Within LDA, intermetallic CaAg2Sn [Fm-3m] is found to have an electronic density of states near the Fermi level (within about 0.2 eV) of 0.247 states/eV per atom.

Within M05, Mg2SSe [P-4m2] is found to have a calculated band gap E_g of 5.32 eV.